{"compound": "a shorted capacitor of polar (Pca21) ZrO2 (111) between Ru(0001) electrodes", "system": "6 cation planes thick, hcp Ru strained to fit the film, abrupt single-domain model, polarization counted from cubic fluorite, with 1/2 H added for each outermost cation at its top interface, polarized away from the top interface, planes counted from the interface that the polarization points away from", "method": "r2SCAN+rVV10", "remark": "not checked against measurements", "layer-averaged cation Bader charge (cation layer 1) [e]": 2.61, "layer-averaged cation Bader charge (cation layer 2) [e]": 2.68, "layer-averaged cation Bader charge (cation layer 3) [e]": 2.68, "layer-averaged cation Bader charge (cation layer 4) [e]": 2.68, "layer-averaged cation Bader charge (cation layer 5) [e]": 2.68, "layer-averaged cation Bader charge (cation layer 6) [e]": 2.52}
{"compound": "a shorted capacitor of tetragonal (P42/nmc) Hf0.5Zr0.5O2 (100) between Pt(110) electrodes", "system": "8 cation planes thick, ordered alloy, clamped to the polar phase's lattice, pseudocubic indices, fourfold axis in the plane along the polar phase's long axis, fcc Pt strained to fit the film, abrupt single-domain model, planes counted from an interface, mean of both sides", "method": "r2SCAN+rVV10", "remark": "not checked against measurements; the electrode is strained by up to 5.7%; an electrode reconstructed", "layer-averaged cation Bader charge (cation layer 1) [e]": 2.55, "layer-averaged cation Bader charge (cation layer 2) [e]": 2.67, "layer-averaged cation Bader charge (cation layer 3) [e]": 2.67, "layer-averaged cation Bader charge (cation layer 4) [e]": 2.67}
{"compound": "a shorted capacitor of polar (Pca21) Hf0.5Zr0.5O2 (001) between N-ended TiN(111) electrodes", "system": "8 cation planes thick, ordered alloy, rock-salt TiN strained to fit the film, abrupt single-domain model, polarization counted from cubic fluorite, with 1 O removed for each outermost cation at its top interface, polarized away from the top interface, planes counted from the interface that the polarization points away from", "method": "r2SCAN+rVV10", "remark": "not checked against measurements", "layer-averaged cation Bader charge (cation layer 1) [e]": 2.56, "layer-averaged cation Bader charge (cation layer 2) [e]": 2.66, "layer-averaged cation Bader charge (cation layer 3) [e]": 2.66, "layer-averaged cation Bader charge (cation layer 4) [e]": 2.66, "layer-averaged cation Bader charge (cation layer 5) [e]": 2.67, "layer-averaged cation Bader charge (cation layer 6) [e]": 2.67}
{"compound": "short-circuited metal-insulator-metal stack (metal: Al(111), insulator: wurtzite AlN(0001))", "system": "8 cation planes thick, fcc Al strained to fit the film, abrupt single-domain model, polarized from bottom to top, with one N vacancy in the outermost layer at the top interface, one per 58 Å², neutral cell, planes counted from the interface that the polarization points away from", "method": "r2SCAN+rVV10", "remark": "not checked against measurements; an electrode reconstructed", "layer-averaged cation Bader charge (cation layer 1) [e]": 2.40, "layer-averaged cation Bader charge (cation layer 2) [e]": 2.40, "layer-averaged cation Bader charge (cation layer 3) [e]": 2.40, "layer-averaged cation Bader charge (cation layer 4) [e]": 2.40, "layer-averaged cation Bader charge (cation layer 5) [e]": 2.40, "layer-averaged cation Bader charge (cation layer 6) [e]": 2.40}
{"compound": "short-circuited Mo(110)/HfO₂(001)/Mo(110) capacitor with a polar Pca2_1 film", "system": "8 cation planes thick, bcc Mo strained to fit the film, abrupt single-domain model, polarization counted from cubic fluorite, with 1/2 H added for each outermost cation at its top interface, polarized toward the top interface, planes counted from the interface that the polarization points away from", "method": "r2SCAN+rVV10", "remark": "not checked against measurements", "layer-averaged cation Bader charge (cation layer 1) [e]": 2.45, "layer-averaged cation Bader charge (cation layer 2) [e]": 2.66, "layer-averaged cation Bader charge (cation layer 3) [e]": 2.66, "layer-averaged cation Bader charge (cation layer 4) [e]": 2.66, "layer-averaged cation Bader charge (cation layer 5) [e]": 2.66, "layer-averaged cation Bader charge (cation layer 6) [e]": 2.66}
{"compound": "a shorted capacitor of wurtzite Al0.67Sc0.33N (0001) between Ti-ended TiN(111) electrodes", "system": "8 cation planes thick, ordered alloy with zigzag chains of the rarer cation, rock-salt TiN strained to fit the film, abrupt single-domain model, polarized from bottom to top, with one N vacancy in the outermost layer at the top interface, one per 55 Å², neutral cell, planes counted from the interface that the polarization points away from", "method": "r2SCAN+rVV10", "remark": "not checked against measurements; the electrode is strained by up to 5.6%", "layer-averaged cation Bader charge (cation layer 1) [e]": 2.15, "layer-averaged cation Bader charge (cation layer 2) [e]": 2.23, "layer-averaged cation Bader charge (cation layer 3) [e]": 2.23, "layer-averaged cation Bader charge (cation layer 4) [e]": 2.23, "layer-averaged cation Bader charge (cation layer 5) [e]": 2.23, "layer-averaged cation Bader charge (cation layer 6) [e]": 2.23}
{"compound": "shorted capacitor of polar (Pca21) Hf0.5Zr0.5O2 (001) on Ti-ended TiN(111) and under Al(111)", "system": "8 cation planes thick, ordered alloy, rock-salt TiN and fcc Al strained to fit the film, abrupt single-domain model, polarization counted from cubic fluorite, polarized away from the top interface, planes counted from the interface that the polarization points away from", "method": "r2SCAN+rVV10", "remark": "not checked against measurements; the top electrode is strained by up to 6.9%; an electrode reconstructed; the film became distorted at an interface", "layer-averaged cation Bader charge (cation layer 1) [e]": 2.57, "layer-averaged cation Bader charge (cation layer 2) [e]": 2.67, "layer-averaged cation Bader charge (cation layer 3) [e]": 2.67, "layer-averaged cation Bader charge (cation layer 4) [e]": 2.67, "layer-averaged cation Bader charge (cation layer 5) [e]": 2.67, "layer-averaged cation Bader charge (cation layer 6) [e]": 2.64}
{"compound": "a shorted capacitor of polar (Pca21) Hf0.5Zr0.5O2 (001) between Au(111) electrodes", "system": "8 cation planes thick, ordered alloy, fcc Au strained to fit the film, abrupt single-domain model, polarization counted from cubic fluorite, polarized from bottom to top, with one O moved from the film's outermost layer into the electrode at the bottom interface, one per 79 Å², neutral cell, planes counted from the interface that the polarization points away from", "method": "r2SCAN+rVV10", "remark": "not checked against measurements; an electrode reconstructed", "layer-averaged cation Bader charge (cation layer 1) [e]": 2.60, "layer-averaged cation Bader charge (cation layer 2) [e]": 2.67, "layer-averaged cation Bader charge (cation layer 3) [e]": 2.67, "layer-averaged cation Bader charge (cation layer 4) [e]": 2.67, "layer-averaged cation Bader charge (cation layer 5) [e]": 2.67, "layer-averaged cation Bader charge (cation layer 6) [e]": 2.68}
{"compound": "short-circuited NiAl(110)/wurtzite AlN(0001)/NiAl(110) capacitor", "system": "8 cation planes thick, CsCl-type NiAl strained to fit the film, abrupt single-domain model, polarized from bottom to top, with one N moved from the film's outermost layer into the electrode at the top interface, one per 42 Å², neutral cell, planes counted from the interface that the polarization points away from", "method": "r2SCAN+rVV10", "remark": "not checked against measurements; the electrode is strained by up to 6.0%", "layer-averaged cation Bader charge (cation layer 1) [e]": 2.39, "layer-averaged cation Bader charge (cation layer 2) [e]": 2.40, "layer-averaged cation Bader charge (cation layer 3) [e]": 2.40, "layer-averaged cation Bader charge (cation layer 4) [e]": 2.40, "layer-averaged cation Bader charge (cation layer 5) [e]": 2.40, "layer-averaged cation Bader charge (cation layer 6) [e]": 2.40}
{"compound": "short-circuited TiN(111)/Pca2_1-ZrO₂(001)/TiN(111) heterostructure with each electrode terminated by its Ti plane", "system": "8 cation planes thick, rock-salt TiN strained to fit the film, abrupt single-domain model, polarization counted from cubic fluorite, with 1/2 O added and 1/2 H added for each outermost cation at its top interface, polarized away from the top interface, planes counted from the interface that the polarization points away from", "method": "r2SCAN+rVV10", "remark": "not checked against measurements", "layer-averaged cation Bader charge (cation layer 1) [e]": 2.61, "layer-averaged cation Bader charge (cation layer 2) [e]": 2.68, "layer-averaged cation Bader charge (cation layer 3) [e]": 2.68, "layer-averaged cation Bader charge (cation layer 4) [e]": 2.68, "layer-averaged cation Bader charge (cation layer 5) [e]": 2.68, "layer-averaged cation Bader charge (cation layer 6) [e]": 2.67}
{"compound": "a shorted capacitor of wurtzite Al0.67Sc0.33N (0001) between Pt(111) electrodes", "system": "8 cation planes thick, ordered alloy with zigzag chains of the rarer cation, fcc Pt strained to fit the film, single domain, with In in place of all the outermost cations at its top interface, polarized toward the top interface, planes counted from the interface that the polarization points away from", "method": "r2SCAN+rVV10", "remark": "not checked against measurements", "layer-averaged cation Bader charge (cation layer 1) [e]": 2.23, "layer-averaged cation Bader charge (cation layer 2) [e]": 2.22, "layer-averaged cation Bader charge (cation layer 3) [e]": 2.22, "layer-averaged cation Bader charge (cation layer 4) [e]": 2.23, "layer-averaged cation Bader charge (cation layer 5) [e]": 2.23, "layer-averaged cation Bader charge (cation layer 6) [e]": 2.22}
{"compound": "shorted MIM structure with VN(001) plates and a (001)-oriented P4mm PbZr₀.₅Ti₀.₅O₃ insulator", "system": "17 cation planes thick, ending in (Zr,Ti)O2, ordered alloy, rock-salt VN strained to fit the film, abrupt single-domain model, planes counted from the interface that the polarization points away from", "method": "r2SCAN+rVV10", "remark": "not checked against measurements", "layer-averaged cation Bader charge (cation layer 1) [e]": 2.44, "layer-averaged cation Bader charge (cation layer 2) [e]": 1.41, "layer-averaged cation Bader charge (cation layer 3) [e]": 2.46, "layer-averaged cation Bader charge (cation layer 4) [e]": 1.40, "layer-averaged cation Bader charge (cation layer 5) [e]": 2.46, "layer-averaged cation Bader charge (cation layer 6) [e]": 1.40}
{"compound": "(0001)-oriented wurtzite AlN between short-circuited oxygen-terminated RuO₂(101) electrodes", "system": "8 cation planes thick, rutile RuO2 strained to fit the film, single domain, polarized from bottom to top, with one N vacancy in the outermost layer at the bottom interface, one per 50 Å², neutral cell, planes counted from the interface that the polarization points away from", "method": "r2SCAN+rVV10", "remark": "not checked against measurements; an electrode reconstructed; the defect may be spread over several sites", "layer-averaged cation Bader charge (cation layer 1) [e]": 2.42, "layer-averaged cation Bader charge (cation layer 2) [e]": 2.40, "layer-averaged cation Bader charge (cation layer 3) [e]": 2.40, "layer-averaged cation Bader charge (cation layer 4) [e]": 2.40, "layer-averaged cation Bader charge (cation layer 5) [e]": 2.40, "layer-averaged cation Bader charge (cation layer 6) [e]": 2.40}